First-principles data

gamma-gallium selenide [R3m], -0.75% biaxial strain in the (0001) plane by PBE+D3(BJ) -> cell length a 3.751 angstrom, lattice constant c 23.91 angstrom, mass density 5.083 g cm⁻³, average nearest-neighbor distance 2.462 angstrom, minimum distance from Se to its nearest neighbors 2.474 angstrom, longest Se–neighbour distance in the first coordination sphere 2.475 angstrom; vs observed: unstrained GaSe (phase not stated): density = 5.03 g/cm³ (298 K); unstrained GaSe (γ (3R), R3m): a = 3.755, c = 23.91 Å
Al₆Pt₃Co [P3m1], +0.8% biaxial strain in the (0001) plane by GGA-PBEsol -> cell length a 4.172 angstrom, lattice constant c 10.21 angstrom, mass density 8.694 g cm⁻³, average nearest-neighbor distance 2.481 angstrom, minimum distance from Co to its nearest neighbors 2.391 angstrom, longest Co–neighbour distance in the first coordination sphere 2.860 angstrom
Ta2W2Se5Te3 [P3m1], +3% biaxial strain in the (0001) plane by rev-vdW-DF2 -> cell length a 3.565 angstrom, lattice constant c 26.34 angstrom, mass density 8.637 g cm⁻³, average nearest-neighbor distance 2.649 angstrom, minimum distance from Se to its nearest neighbors 2.591 angstrom, longest Se–neighbour distance in the first coordination sphere 2.635 angstrom
IrRuSi₄ [R3̄m] by GGA-PBE -> cell length a 4.030 angstrom, lattice constant c 19.77 angstrom, mass density 7.265 g cm⁻³, average nearest-neighbor distance 2.459 angstrom, minimum distance from Si to its nearest neighbors 2.451 angstrom, longest Si–neighbour distance in the first coordination sphere 2.491 angstrom